Simulation summary

According to DFT (PBE), trigonal In₃PAs₂ (P3m1) (-2% uniaxial strain along [0001]) (remark: without LO-TO splitting) has a highest phonon wavenumber at q = 0 (without LO–TO splitting) of 300 cm⁻¹.

At the PET-OMat-S (machine-learned potential) level, monoclinic Pt₂NiIn (C2/m) (remark: without LO-TO splitting) shows a highest phonon wavenumber at q = 0 (without LO–TO splitting) of 208 cm⁻¹.